Relaxed structures from a DFT study of SiH3CH3 adsorbed on Si-terminated TaSi2(10-12) precovered with 7.9 CH3 per nm²

They can include metastable forms and reference structures, such as a clean host or a free molecule. Learned potentials proposed many of the starting structures, and made any amorphous part.

A slab (C12H36Si60Ta27), relaxed in rev-vdW-DF2 with the first 45 atoms held:
135
Lattice="14.3049 0 0 -4.6427 10.6756 0 0 0 27.5" pbc="T T F"
Si 10.787 1.638 6
Si 6.519 2.264 6.038
Si -0.298 5.197 6
Si 9.74 5.822 6.038
Si 2.923 8.755 6
Si -1.344 9.381 6.038
Si 13.721 0.529 6.488
Si 2.636 4.087 6.488
Si 5.857 7.646 6.488
Ta 8.317 0.564 6.88
Si 4.068 1.101 6.86
Ta 11.538 4.123 6.88
Si 7.289 4.66 6.86
Ta 0.454 7.681 6.88
Si 10.509 8.218 6.86
Ta 0.257 3.004 7.31
Ta 3.478 6.563 7.31
Ta 6.698 10.121 7.31
Ta 1.67 0.107 7.74
Ta 4.891 3.665 7.74
Ta 8.112 7.224 7.74
Si 9.069 3.049 7.759
Si -2.015 6.607 7.759
Si 1.205 10.166 7.759
Si 12.182 1.921 8.132
Si 1.098 5.48 8.132
Si 4.319 9.038 8.132
Si 6.761 2.045 8.581
Si 2.493 2.671 8.62
Si 9.981 5.604 8.581
Si 5.714 6.229 8.62
Si -1.103 9.162 8.581
Si 8.935 9.788 8.62
Si 9.695 0.936 9.069
Si -1.389 4.494 9.069
Si 1.831 8.053 9.069
Si 0.042 1.508 9.442
Si 3.263 5.067 9.442
Si 6.483 8.625 9.442
Ta 4.291 0.971 9.461
Ta 7.512 4.53 9.461
Ta 10.733 8.088 9.461
Ta 10.536 3.411 9.891
Ta -0.548 6.97 9.891
Ta 2.672 10.528 9.891
Ta 4.072 7.625 10.236
Ta 11.954 0.521 10.344
Si 5.054 3.474 10.3
Ta 0.872 4.082 10.316
Si 8.274 7.031 10.316
Si -2.827 10.572 10.296
Si 8.18 2.322 10.684
Si 11.393 5.867 10.678
Si 0.325 9.435 10.67
Si 1.695 6.652 11.122
Si 4.914 10.205 11.131
Si 2.685 2.497 11.29
Si 12.77 3.06 11.272
Si 5.922 6.052 11.255
Si 9.103 9.596 11.37
Si 5.666 1.398 11.762
Si 8.834 4.962 11.787
Si -2.219 8.493 11.768
Ta 3.513 5.004 11.948
Ta 0.321 1.391 11.981
Ta 6.668 8.521 11.965
Si -0.742 5.466 12.097
Si 2.504 9.008 12.149
Si 10.392 1.892 12.177
Ta 3.321 0.247 12.305
Ta 6.528 3.811 12.353
Ta 9.767 7.334 12.385
Ta 7.931 0.82 12.774
Ta 11.114 4.456 12.81
Si 4.291 7.433 12.806
Ta 0.099 7.974 12.771
Si 1.198 4.19 12.939
Si 12.133 0.226 13.118
Si 4.185 2.811 13.245
Si -3.639 9.931 13.306
Si 7.43 6.482 13.422
Si 8.81 3.13 13.51
Si -2.219 6.762 13.539
Si 0.947 10.311 13.544
Si 4.953 9.66 13.708
Si 2.093 6.515 13.753
H 11.965 2.969 14.129
Si 0.089 2.591 14.294
H 6.146 4.266 14.398
H 9.537 7.823 14.516
C 6.42 5.343 14.629
H -1.481 4.525 14.711
C 12.747 3.432 14.795
H 5.439 5.803 14.825
C 8.712 7.122 14.794
H 7.611 0.847 14.868
H -0.203 7.964 14.867
C 6.585 0.353 15.024
C 12.063 0.423 15.048
H 10.398 4.673 14.973
C -1.179 7.38 15.034
C 9.612 3.868 15.089
C 4.002 2.653 15.155
C -3.554 9.811 15.232
H 8.027 7.798 15.335
H 11.116 0.884 15.367
H 12.891 0.992 15.477
H 3.771 1.637 15.502
H 3.206 3.331 15.487
H 9.148 6.399 15.494
H 7.461 10.082 15.465
H -2.602 10.264 15.55
H 6.016 1.119 15.561
H 4.937 2.981 15.637
H 6.98 5.25 15.572
C 2.353 6.193 15.63
H -0.846 6.51 15.621
C 4.918 9.177 15.579
H 10.071 3.06 15.674
H 8.84 4.361 15.695
H -1.749 8.06 15.676
H -3.616 8.802 15.658
H 2.176 10.193 15.7
H -4.365 10.407 15.667
H 12.417 3.21 15.821
H 3.283 5.643 15.842
H 5.737 8.485 15.83
H 3.969 8.664 15.797
C 0.826 2.368 16.045
H 1.506 5.611 16.027
H 1.736 1.767 16.089
H 2.38 7.152 16.173
H 4.986 10.06 16.233
H 1.037 3.357 16.483
H 0.071 1.888 16.688
